When In3Ga2As2Bi3 [R3m, #160] is calculated with SevenNet-0 (machine-learned potential), the elastic stiffness coefficient c44 is 10.93 GPa, the Poisson's ratio from the Hill-averaged bulk and shear moduli is 0.358, the polycrystalline longitudinal sound velocity is 2.793 km s⁻¹, the speed of sound (shear waves, polycrystal) is 1.313 km s⁻¹ and the Debye temperature from elastic wave velocities is 137.1 K.
When ordered Cd0.25Zn0.75Te [R3m, #160] is calculated with WC, the calculated electronic band gap is 1.0 eV.